Task: estimate the EAM (force field) result for Mg₂AgAu (Fm-3m).
Answer: energy of mixing from MgAg and MgAu in the Pm-3m structure 6.646 meV/atom